DFT results

- non-crystalline Se-Sb (15 at.% Sb, balance Se): r²SCAN static dielectric constant 11.519
- fluorite CeO₂, niobium at the cerium position, growth conditions most conducive to defect formation: r²SCAN with HSE06 band edges (remark: further charges may be stable) defect formation energy at the valence band maximum (q = +1) -1.85 eV
- YAc3P2N6 (P-3m1): r²SCAN energy above the convex hull 12 meV atom⁻¹
- Sr₅Ta₄O₁₅ (No. 165), conduction-band electrons: r²SCAN with spin–orbit coupling highest power factor normalised by the relaxation time at 300 K 7.2 ×10¹⁰ W/(m K² s), highest power factor normalised by the relaxation time at 600 K 20 ×10¹⁰ W/(m K² s), highest power factor normalised by the relaxation time at 900 K 32 ×10¹⁰ W/(m K² s)
- CaCu₃Rh₄O₁₂ (No. 204): HSE06 calculated bandgap 0.20 eV
- Sr₄Pt₉Al₂₄ (No. 2): r²SCAN electron count per formula unit in the interstitial region 2.33
- tetragonal BaTiO₃ (No. 99), tungsten at the titanium position, growth conditions most conducive to defect formation: r²SCAN with HSE06 band edges (remark: further charges may be stable; By its imaginary polar vibration the perfect crystal would distort at 0 K, and these numbers are for the undistorted form) defect formation energy E^f for a mid-gap Fermi level -2.47 eV
- YB₃O₆ (No. 72), vanadium at the yttrium position: r²SCAN with HSE06 band edges transition level ε(1+/2+) measured from the VBM 0.38 eV, transition level ε(1+/2+) measured down from the CBM 6.55 eV, transition level ε(0/1+) measured from the VBM 1.47 eV, transition level ε(0/1+) measured down from the CBM 5.46 eV, transition level ε(1-/0) measured from the VBM 3.61 eV, transition level ε(1-/0) measured down from the CBM 3.32 eV